Calculated properties

Rh4ZnGe2 (space group P4/mmm), neutral Rh vacancy, 28-atom cell / DFT (PBEsol) / density of states within about 0.4 eV of the Fermi level: 0.369 states/eV per atom
D022 VPt3 (space group I4/mmm), iron at the vanadium position (Fe_V), 1 out of 9 / DFT (PBEsol) / density of states within about 0.4 eV of the Fermi level: 0.981 states/eV per atom / spin polarisation near the Fermi level: 7.64 % / net spin moment of the cell: 6.212 μB / largest spin moment on one atom: 3.178 μB
CaCuZnAl (space group R3m), neutral Ca-on-Al antisite, 32-atom cell / DFT (PBEsol) / density of states within about 0.4 eV of the Fermi level: 0.443 states/eV per atom
FeCoPd6 (space group P4/mmm), iridium at the cobalt position (Ir_Co), 1 out of 4 / r2SCAN meta-GGA / density of states within about 0.4 eV of the Fermi level: 0.837 states/eV per atom / spin polarisation near the Fermi level: -46.00 % / net spin moment of the cell: 29.37 μB / largest spin moment on one atom: 3.535 μB
Cu7Al (space group Fm-3m), zinc at the aluminum position (Zn_Al), 1 out of 4 / r2SCAN meta-GGA / density of states within about 0.4 eV of the Fermi level: 0.278 states/eV per atom
Mg2Au2Ag (space group P4/mbm), neutral Au vacancy, 30-atom cell / DFT-LDA / density of states within about 0.4 eV of the Fermi level: 0.313 states/eV per atom
La2CoPd3Ge4 (space group P4mm) / DFT-LDA / density of states within about 0.4 eV of the Fermi level: 0.669 states/eV per atom
Co6AgIrAl8 (space group Pm-3m) / DFT (PBEsol) / density of states within about 0.4 eV of the Fermi level: 0.509 states/eV per atom / spin polarisation near the Fermi level: 10.75 % / energy of mixing from Co3AgAl4 and Co3IrAl4 in the Im-3m structure: 3.699 meV/atom
CoCuAl2 (space group Fm-3m), lithium at the copper position (Li_Cu), 1 out of 8 / HSE06 hybrid DFT / density of states within about 0.4 eV of the Fermi level: 0.387 states/eV per atom
ZrTaC2 (space group P3m1), neutral zirconium vacancy (V_Zr) (site 3 of 3), 36 atoms/cell / HSEsol+SOC / density of states within about 0.4 eV of the Fermi level: 0.198 states/eV per atom
WAlO4 (space group Cmmm), silver at the tungsten position (Ag_W), 1 out of 4 / AM05 (remark: doubtful: a missing or small moment may come from starting with too little spin, or none) / density of states within about 0.4 eV of the Fermi level: 0.070 states/eV per atom
Y2CuNi3Ge4 (space group P-4m2), As substituting for Ge (site 2 of 3), 1 in 12 / DFT (PBEsol) / density of states within about 0.4 eV of the Fermi level: 0.463 states/eV per atom
Sr4Mg3 (space group P6/mmm), neutral strontium vacancy (V_Sr) (8-fold site), 42 atoms/cell / DFT (PBEsol) / density of states within about 0.4 eV of the Fermi level: 1.074 states/eV per atom
PtIn2 (space group Fm-3m), tin at the platinum position (Sn_Pt), with 25% tin / rSCAN / density of states within about 0.4 eV of the Fermi level: 0.304 states/eV per atom
Cr2NiB2 (space group P4/mbm), N substituting for B, 1 in 16 / HISS (remark: doubtful: the run may have ended in a false, metastable or unconverged electronic or spin state) / density of states within about 0.4 eV of the Fermi level: 0.354 states/eV per atom
PdCuZnAl (space group P4mm) / vdW-DF-cx / density of states within about 0.4 eV of the Fermi level: 0.273 states/eV per atom
Ti4NiGaN2 (space group P-6m2), cadmium at the gallium position (Cd_Ga), 1 out of 4 / DFT-LDA / density of states within about 0.4 eV of the Fermi level: 0.681 states/eV per atom
NiZnAs (space group F-43m), silver at the nickel position (Ag_Ni), 1 out of 8 / r2SCAN meta-GGA / density of states within about 0.4 eV of the Fermi level: 0.359 states/eV per atom
Zr6C5 (space group C2/m) / DFT (PBEsol) / density of states within about 0.4 eV of the Fermi level: 0.287 states/eV per atom
SrAuAs (space group P-6m2) / r2SCAN meta-GGA / density of states within about 0.4 eV of the Fermi level: 0.115 states/eV per atom
HfZr3MoC5 (space group R3m), fluorine at the carbon position (F_C) (site 3 of 5), 1 out of 15 / DFT (PBEsol) / density of states within about 0.4 eV of the Fermi level: 0.273 states/eV per atom
Ba2PtSi (space group Amm2), strontium at the barium position (Sr_Ba) (next to 6 Ba, 3 Pt and 4 Si), 1 out of 16 / DFT (PBEsol) / density of states within about 0.4 eV of the Fermi level: 0.633 states/eV per atom
RaPtBiO6 (space group P312), neutral oxygen vacancy (V_O), 27 atoms/cell / r2SCAN meta-GGA / density of states within about 0.4 eV of the Fermi level: 0.526 states/eV per atom
tavorite LiPVO4F, tin at the phosphorus position (Sn_P), 1 out of 4 / DFT (PBEsol) / density of states within about 0.4 eV of the Fermi level: 0.328 states/eV per atom / spin polarisation near the Fermi level: 99.90 % / net spin moment of the cell: 7 μB / largest spin moment on one atom: 1.467 μB